1. methylated amorphous SiO2 (a model of SiOCH), with 2.8 Si-CH3 and 1.4 OH per nm², reaction C5H9O2* + H2 → tBuCOOH + H* at a full inhibitor layer of pivalic acid (bound by tBuCOOH + OH* → C5H9O2* + H2O; 0.7 per nm²), 1.45 nm² cell, gas at 10 Pa: transition-state theory on rev-vdW-DF2//r2SCAN+rVV10 (remark: r2SCAN+rVV10 missed its lab check on layers' densities and losses; one patch of a glass that a learned potential made; the slab may have a lower form) log10 of the net rate per site in s⁻¹, ignoring competing reactions (150 °C) -17.9, log10 of the net rate per site in s⁻¹, ignoring competing reactions (250 °C) -14.0, log10 of the net rate per site in s⁻¹, ignoring competing reactions (350 °C) -11.4, log10 of the net rate per site in s⁻¹, ignoring competing reactions (450 °C) -9.6